First-principles data

1. Si2N2O, recoiling Si atom, sinoite structure, axes c < b < a, bonded to 3 N and 1 O, 200-atom cell at 0 K, kicked along [-0.32 1 -0.84], 36° from pointing at a bonded neighbour, on a line that passes 1.0 Å from the O atom 3.6 Å ahead: r²SCAN molecular dynamics (remark: this method missed its lab check in oxides; the damage lies in a narrow window, as a stronger kick left none; from the kinematics of one head-on collision with a free atom) lowest Xe ion impact energy that can deliver the threshold recoil for any residual damage 102 eV, threshold electron energy for any lasting knock-on damage 505 keV
2. O2 Si1, Si primary knock-on atom (PKA), α-quartz structure, PKA coordinated by 4 O, 180-atom supercell, T = 0 K, recoil direction ~3° from [112̄0] and 56° from the direction to a bonded neighbor, impact parameter 0.3 Å to the Si atom 4.9 Å ahead: r²SCAN molecular dynamics (remark: this method missed its lab check in oxides; from the kinematics of one head-on collision with a free atom) lowest Xe ion impact energy that can deliver the threshold recoil for any residual damage 58.9 eV, threshold electron energy for any lasting knock-on damage 331 keV
3. AlN in P63mc, recoiling Al atom, wurtzite structure, bonded to 4 N, 192-atom cell at 0 K, kicked about 3° off [10-10], 59° from pointing at a bonded neighbour, on a line that passes 0.5 Å from the N atom 3.6 Å ahead: r²SCAN molecular dynamics (remark: not checked against measurements; a lower window of damage may have been missed; from the kinematics of one head-on collision with a free atom) lowest Xe ion impact energy that can deliver the threshold recoil for any residual damage 164 eV, threshold electron energy for any lasting knock-on damage 685 keV
4. Al1 As1 in F4̄3m, cubic, Al primary knock-on atom (PKA), [-1 1 0.2] knock-on in a 144-atom cell at 0 K, 4-fold coordinated by As, launched 43° from the vector to a bonded neighbour, initial line of flight passing 0.6 Å from the Al atom 4.0 Å ahead: r²SCAN molecular dynamics (remark: not checked against measurements; from the kinematics of one head-on collision with a free atom) lowest Xe ion impact energy that can deliver the threshold recoil for any residual damage 18.4 eV, threshold electron energy for any lasting knock-on damage 115 keV
5. Ga1 Sb1 in F4̄3m, cubic, Ga primary knock-on atom (PKA), 4 Sb nearest neighbours, 144-atom supercell at 0 K, initial velocity ~3° from [111] and 3° from the vector to one of those neighbours, aimed to miss the Sb atom 2.6 Å ahead by 0.1 Å: r²SCAN molecular dynamics (remark: not checked against measurements; the pseudopotentials are a few % off in the closest collision; from the kinematics of one head-on collision with a free atom) lowest Xe ion impact energy that can deliver the threshold recoil for any residual damage 15.1 eV, threshold electron energy for any lasting knock-on damage 329 keV
6. AlF3, recoiling Al atom, α-AlF3 structure, bonded to 6 F, 176-atom cell at 0 K, kicked about 3° off [11-20], 38° from pointing at a bonded neighbour, on a line that passes 0.2 Å from the Al atom 4.8 Å ahead: r²SCAN molecular dynamics (remark: not checked against measurements; from the kinematics of one head-on collision with a free atom) lowest Xe ion impact energy that can deliver the threshold recoil for any residual damage 104 eV, threshold electron energy for any lasting knock-on damage 490 keV